Relaxed structures from a DFT study of the reaction Y* + TiF4(g) → [1 Ti in Y's place, with 1 F adsorbed]* + YF3(g) at a top Y atom (originally bonded to 5 O) on bare bixbyite Y2O3(111)

They can include metastable forms and reference structures, such as a clean host or a free molecule. Learned potentials proposed many of the starting structures, and made any amorphous part.

A slab (FO72TiY47), relaxed in r2SCAN+rVV10 with the first 40 atoms held:
121
Lattice="14.9658 0 0 -7.4829 12.9608 0 0 0 27.5" pbc="T T F"
O -0.028 6.558 6
O -1.793 9.699 6
O 1.81 9.658 6
O 3.585 6.307 6.317
O -3.818 6.697 6.316
O 0.222 12.912 6.317
O 9.199 3.11 6.449
O 7.665 6.412 6.45
O 10.955 0.029 6.457
O 5.573 3.434 6.451
O 2.027 3.454 6.459
O 9.457 9.473 6.458
Y -0.003 8.639 6.75
Y 7.278 2.026 6.811
Y 9.565 5.29 6.811
Y 5.596 5.64 6.811
Y -1.866 5.791 6.893
Y 3.394 8.45 6.894
Y -1.538 11.675 6.894
Y 11.103 2.109 7.04
Y 3.754 2.286 7.041
Y 1.62 5.534 7.039
Y 7.582 8.562 7.041
Y -3.504 8.785 7.039
Y 1.873 11.597 7.039
Y 0.318 2.337 7.259
Y -5.621 11.512 7.259
Y 5.294 12.068 7.259
O 1.976 0.774 7.368
O 13.301 1.325 7.368
O 7.161 10.857 7.368
O 5.379 0.816 7.641
O 11.563 4.25 7.64
O 5.496 7.889 7.642
O -0.355 4.382 7.806
O 3.86 10.463 7.805
O -3.515 11.071 7.805
O -1.696 7.598 8.076
O 1.743 7.694 8.076
O -0.058 10.624 8.076
O 7.532 2.312 8.968
O 5.672 5.274 8.984
O 9.205 5.394 8.988
O 11.005 1.915 9.203
O 3.63 2.483 9.221
O 7.824 8.564 9.217
O 2.034 12.12 9.327
O 2.006 5.141 9.371
O -4.065 8.644 9.366
O -5.807 11.654 9.436
O 5.517 12.16 9.439
O 0.276 2.107 9.452
Y 2.132 0.882 9.84
Y 5.589 1.313 9.833
Y 11.028 4.156 9.79
Y 5.841 7.466 9.81
Y 7.171 10.669 9.827
Y 13.115 1.397 9.884
Y 0.006 4.327 10.019
Y 7.454 4.327 10.005
Y -3.755 10.797 10.013
Y 3.736 10.795 10.008
Y 9.095 1.162 10.141
Y 3.935 4.479 10.236
Y 1.829 7.268 10.225
Y 9.382 7.287 10.237
Y -2.142 7.762 10.204
Y 0.296 10.919 10.204
O -0.285 6.538 10.61
O 1.998 9.464 10.641
O -1.718 9.942 10.571
O -2.009 3.525 10.681
O 5.453 9.465 10.664
O -3.45 12.939 10.68
O 7.183 0.057 10.84
O 11.338 6.136 10.807
O 3.959 6.745 10.832
O 5.758 3.233 11.062
O 9.28 3.364 11.063
O 7.396 6.356 11.057
O 13.095 0.985 12.035
O 1.696 1.06 11.971
O 7.534 10.986 11.957
O 9.511 0.912 12.219
O 0.332 4.252 12.242
O -3.987 10.533 12.235
O 3.667 11.181 12.178
O 3.416 4.388 12.412
O 9.592 7.738 12.46
O 0.25 10.689 12.531
O -2.014 7.843 12.65
O 1.652 7.361 12.712
Y -0.314 6.325 12.79
Y -1.873 10.099 12.757
Ti 9.358 3.01 12.931
Y 2.196 9.672 12.867
Y -1.657 3.116 12.968
Y 11.213 6.258 12.964
Y 3.832 6.567 13.004
Y 5.608 10.022 12.977
Y -3.954 12.827 12.996
Y 9.014 9.928 13.142
Y 0.148 12.93 13.076
Y 1.861 2.853 13.158
Y 5.447 3.361 13.207
Y 7.67 6.566 13.204
Y 14.913 0.011 13.281
Y 11.375 0.131 13.253
O 9.349 4.906 13.34
O 7.636 2.402 13.458
O 11.052 2.551 13.529
O -1.894 12.186 13.516
O -2.014 5.179 13.615
O 5.753 5.526 13.591
O 4.012 8.646 13.562
O 3.859 1.962 13.713
O 7.25 8.649 13.662
O -0.016 2.097 14.023
O -5.707 11.909 14.017
O 5.632 11.953 14.034
F 1.966 12.037 14.241

A slab (FO72TiY47), relaxed in r2SCAN+rVV10 with the first 40 atoms held:
121
Lattice="14.9658 0 0 -7.4829 12.9608 0 0 0 27.5" pbc="T T F"
O -0.028 6.558 6
O -1.793 9.699 6
O 1.81 9.658 6
O 3.585 6.307 6.317
O -3.818 6.697 6.316
O 0.222 12.912 6.317
O 9.199 3.11 6.449
O 7.665 6.412 6.45
O 10.955 0.029 6.457
O 5.573 3.434 6.451
O 2.027 3.454 6.459
O 9.457 9.473 6.458
Y -0.003 8.639 6.75
Y 7.278 2.026 6.811
Y 9.565 5.29 6.811
Y 5.596 5.64 6.811
Y -1.866 5.791 6.893
Y 3.394 8.45 6.894
Y -1.538 11.675 6.894
Y 11.103 2.109 7.04
Y 3.754 2.286 7.041
Y 1.62 5.534 7.039
Y 7.582 8.562 7.041
Y -3.504 8.785 7.039
Y 1.873 11.597 7.039
Y 0.318 2.337 7.259
Y -5.621 11.512 7.259
Y 5.294 12.068 7.259
O 1.976 0.774 7.368
O 13.301 1.325 7.368
O 7.161 10.857 7.368
O 5.379 0.816 7.641
O 11.563 4.25 7.64
O 5.496 7.889 7.642
O -0.355 4.382 7.806
O 3.86 10.463 7.805
O -3.515 11.071 7.805
O -1.696 7.598 8.076
O 1.743 7.694 8.076
O -0.058 10.624 8.076
O 7.563 2.298 8.97
O 5.7 5.28 8.976
O 9.218 5.395 8.999
O 10.989 1.912 9.207
O 3.625 2.474 9.209
O 7.819 8.562 9.229
O 2.003 5.133 9.341
O 2.031 12.139 9.328
O 0.277 2.099 9.435
O -4.04 8.645 9.392
O 5.513 12.163 9.437
O -5.8 11.657 9.451
Y 5.565 1.335 9.8
Y 13.133 1.414 9.818
Y 11.03 4.162 9.794
Y 5.814 7.457 9.84
Y 7.176 10.665 9.838
Y 2.124 0.898 9.891
Y 0.004 4.33 10.004
Y 7.458 4.327 9.999
Y -3.743 10.798 10.029
Y 3.742 10.809 10.005
Y 9.107 1.156 10.182
Y 3.941 4.484 10.199
Y 1.825 7.245 10.209
Y -2.097 7.741 10.234
Y 0.305 10.93 10.192
Y 9.389 7.294 10.254
O -2.02 3.511 10.643
O -0.283 6.491 10.65
O 1.982 9.488 10.56
O -1.676 9.94 10.619
O 5.437 9.475 10.678
O -3.445 12.948 10.698
O 7.137 0.07 10.801
O 11.351 6.141 10.828
O 3.935 6.713 10.86
O 5.793 3.217 11.036
O 9.29 3.333 11.104
O 7.396 6.348 11.067
O 13.155 0.977 11.967
O 1.709 1.107 12.025
O 7.533 10.969 11.967
O 0.294 4.165 12.179
O -3.973 10.512 12.249
O 3.637 11.166 12.22
O 9.473 0.693 12.294
O 3.47 4.289 12.299
O 1.619 7.448 12.518
O 9.582 7.726 12.479
O -1.966 7.834 12.709
O 0.326 10.799 12.664
Y 2.187 9.554 12.752
Y -1.86 10.09 12.792
Y 7.429 0.094 12.949
Y -1.632 3.122 12.93
Y -0.174 6.203 12.895
Ti 9.351 3.087 12.972
Y 11.278 6.312 12.98
Y 5.582 9.985 12.998
Y -3.994 12.867 13.014
Y 11.516 0.191 13.106
Y 3.634 6.433 13.111
Y 9.014 9.918 13.149
Y 5.406 3.386 13.178
Y 7.617 6.573 13.216
Y -0.005 0.029 13.281
Y 1.858 2.997 13.299
O 7.626 2.421 13.436
O 9.347 4.91 13.393
O 11.049 2.526 13.462
O -1.951 12.18 13.534
O -1.996 5.154 13.61
O 5.694 5.53 13.6
O 3.978 8.574 13.552
O 7.241 8.65 13.685
O 3.858 1.981 13.769
O -0.051 2.096 14.037
O -5.71 11.898 14.033
O 5.632 11.966 14.013
F 1.793 5.314 14.213
